Computed values

Formula; Symmetry; System; Functional; Remark; ΔE_sub [eV]
PdPtNi2Ge2; #99; Si_Ge defect (next to 4 Ni, 1 Pd and 4 Pt), sublattice concentration 1/8; optB88-vdW; doubtful: it includes the strain energy of another functional's geometry; -0.65
BaMgSnAs2; #9; Ca_Ba defect, sublattice concentration 1/6; AM05; doubtful: it includes the strain energy of another functional's geometry; 0.69
Ag2HfCl6; -; Pb substituting for Ag in a sheet, 1 in 8; r2SCAN+rVV10; doubtful: it includes the strain energy of another functional's geometry; 0.61
SrYBS4; P21/m; Zn-for-B substitution, 1 in every 4 substituted; PET-OMAD-S (machine-learned potential); -; 0.36
half-Heusler TiPtGe; #216; Mg_Ge defect, sublattice concentration 1/8; optB86b-vdW; doubtful: it includes the strain energy of another functional's geometry; 1.71
La3GaO6; Cmc21; H substituting for O (site 1 of 4), 1 in 24; r2SCAN+rVV10; -; 5.53
K2HgSnSe4; I-42m; Au substituting for Hg, 1 in 4; r2SCAN+D3(BJ); -; 1.50
Ga7As4Sb3; #1; Sn_Sb defect (site 1 of 3), sublattice concentration 1/6; optPBE-vdW; doubtful: it includes the strain energy of another functional's geometry; 0.60